Computed values

compound  case  method  remark  Ta segregation energy relative to the central layer of the film, negative for favorable segregation [eV per Ta]
slab model of the orthorhombic Pca21 Hf0.5Zr0.5O2 (100) surface (free-standing, 6 cation layers)  polar axis c, Hf and Zr in alternate planes, 1×2 cell, bare, doped with 1 Ta for Hf and 1 N for O per 51 Å² cell, dopants in the outermost cation layer at the face with the lower vacuum level before doping  r2SCAN on r2SCAN+rVV10 geometries  the same calculation in r2SCAN+rVV10 missed its lab check; the doped film is only metastable; the doped film is only metastable with the dopants in the middle  -0.694
6-cation-layer unsupported (101) slab of anatase TiO2 (space group I41/amd)  Ta,N co-doped 2×1 cell, 1 Ta on Ti and 1 N on O per 39 Å² cell, bare, dopants in the second cation layer  one-shot HSE06 on r2SCAN+rVV10 orbitals and geometries  the same calculation in r2SCAN+rVV10 missed its lab check  -0.155